Calculations on lead sesquioxide (Pb2O3) in #14 (uniaxially strained by +3.6% along [100]) with DFT-PBE yield a mean electron effective mass of 1.36 m_e.

With AM05, we obtain for orthorhombic magnesium silicon nitride a mean electron effective mass of 0.36 m_e.

With DFT-PBE, we obtain for Mg2HfGeO6 in #146 a mean electron effective mass of 0.45 m_e.

Calculations on ordered Hf0.5Zr0.5O2 in #4 (-0.8% (100) biaxial strain) with revPBE yield a mean electron effective mass of 1.61 m_e.